According to rSCAN, GaMgHf₄N₂ (P6̄m2, No. 187) has a density of states N(E) averaged over approximately EF ± 0.2 eV of 0.401 states/eV per atom. According to PBEsol, BeCu2SnS4 (I-42m) has a V/N of 17.9 Å3/atom. At the WC level, TaRh (Pm-3m) shows a R(589 nm) of 34.57 %, a refractive index at 589 nm of 1.956, a k at 589 nm of 1.794, a refractive index at 193 nm of 1.245 and a k at 193 nm of 3.001. At the PBEsol level, MnAgS₂ (P6₃/mmc, No. 194) (on the lattice of AgNiS2) shows a spin polarization P close to the Fermi level of -73.23 % and a largest single-site spin moment (m_max) of 2.008 μ_B. At the AM05 level, WTaGe₂Si₂ (C2/m, No. 12) (at 2.5 GPa) shows a density of states N(E) averaged over approximately EF ± 0.2 eV of 0.234 states/eV per atom. According to HSE06, PbRuLaSi (P2₁/m, No. 11) (+2% uniaxial strain along [010], other dimensions held) has a theoretical bandgap energy of 0.00 eV. According to r2SCANh, ilmenite-type VCuO₃ (R3̄, No. 148) (+3% uniaxial strain along [0001]) has a theoretical Eg (direct) of 1.336 eV. At the PBEsol level, yttrium(III) selenide (Y₂Se₃) (P3̄m1, No. 164) shows a calculated density of 5.337 g/cm3, an average nearest-neighbor distance of 2.822 Å, an a-axis length of 4.458 Å, a c lattice constant of 7.497 Å and a mean first-shell distance at the Se site of 2.945 Å. As measured, Y2Se3 (Fddd) has a density of 5.13 g/cm³.